Calculated properties

[PBEsol on HSE06 geometries] alpha-quartz silica, C_Si-N_O associate, charge 0, spin 1/2, about C1 symmetry, nucleus: O with 1 C at 1.39 Å and 1 Si at 1.64 Å, 2.29 Å from the atom with the most spin: ¹⁷O hyperfine coupling (A_xx + A_yy + A_zz)/3 = -0.16 MHz, A_dip(¹⁷O) (A∥ = A_iso + 2A_dip) = -8.53 MHz, ¹⁷O NQCC = -9.70 MHz, Voronoi spin population of the atom = 0.046 electrons
[DD-PBE0 on HSE06 geometries] monoclinic hafnium oxide, point defect Mn_Hf, charge -2, spin 5/2, about C1 symmetry, nucleus: O with 2 Hf at 1.98 to 1.99 Å and 1 Mn at 2.24 Å, 2.24 Å from the atom with the most spin: ¹⁷O hyperfine coupling (A_xx + A_yy + A_zz)/3 = -6.78 MHz, A_dip(¹⁷O) (A∥ = A_iso + 2A_dip) = -1.38 MHz, Voronoi spin population of the atom = 0.044 electrons